Calculated properties

compound	symmetry	system	functional	remark	result
gallium monosulfide (GaS)	-	2D sheet	PBEsol+D3	without LO-TO splitting	highest-frequency Γ mode without LO–TO splitting 375 cm⁻¹
CdSn3O4	P3m1, No. 156	-	MACE-MPA-0 (machine-learned potential)	-	formation energy from the elements -1.21 eV atom⁻¹
YNb	P-6m2, No. 187	-	PET-OMAD-S (machine-learned potential)	-	K_0 84 GPa
La4Zr3O12	R-3, No. 148	-	MACE-MPA-0 (machine-learned potential)	-	Hill shear modulus 66.95 GPa; polycrystalline Young's modulus (Hill) 172.5 GPa; stiffness matrix element C11 277.8 GPa; stiffness matrix element C12 132.6 GPa; stiffness matrix element C13 86.69 GPa; stiffness matrix element C33 145.1 GPa